Simulation summary

| Compound | Symmetry | System | Theory | Result |
|---|---|---|---|---|
| Y3PdAuAgIn3 | P3 | - | r2SCAN+D3(BJ) | density of states within about 0.4 eV of the Fermi energy 0.412 states/eV per atom |
| AuPd9Sn2 | P4/mmm, no. 123 | neutral point defect Au_Sn, cell size N_atoms = 24 | r2SCAN meta-GGA | density of states within about 0.4 eV of the Fermi energy 0.786 states/eV per atom |
| Co2NiSi5V | P3m1, no. 156 | - | r2SCAN-L | density of states within about 0.4 eV of the Fermi energy 0.297 states/eV per atom |
| V3B2 | P4/mbm | - | MS1 | density of states within about 0.4 eV of the Fermi energy 0.369 states/eV per atom |
| LaY14Zr | P4/mmm, no. 123 | - | r2SCAN+SOC | density of states within about 0.4 eV of the Fermi energy 1.556 states/eV per atom |
| GaHf2Mn3 | R-3m, no. 166 | neutral point defect Ga_Hf, cell size N_atoms = 24 | HSE06 hybrid DFT | density of states within about 0.4 eV of the Fermi energy 0.524 states/eV per atom |
| L10 AuCu | - | point defect Li_Au, on 1 of 16 sublattice sites | DFT (PBEsol) | density of states within about 0.4 eV of the Fermi energy 0.291 states/eV per atom |
| BaNbO6SrTa | F-43m, no. 216 | - | DFT (PBEsol) | density of states within about 0.4 eV of the Fermi energy 0.249 states/eV per atom; highest Γ-point phonon frequency of the simulation cell 756.0 cm^-1; Hill shear modulus 94.33 GPa; aggregate Young's modulus Y (VRH) 242.5 GPa; Hill-averaged Poisson ratio 0.286; polycrystalline P-wave velocity 6.526 km/s |